Simulation summary

crystal; case; functional; remark; stable charge with the Fermi level at the VBM of monolayer WSe2 [e]; stable charge with the Fermi level at the CBM of monolayer WSe2 [e]
an O vacancy near the interface of amorphous HfO2 on monolayer WSe2; 2.0 Å into the amorphous HfO2 from interface 2, at a site bonded to 3 Hf; r²SCAN+rVV10; "one site in one model; shallow levels aren't counted; the defect moves or rebonds away from this site; a lower structure may be missing"; 2; 0.00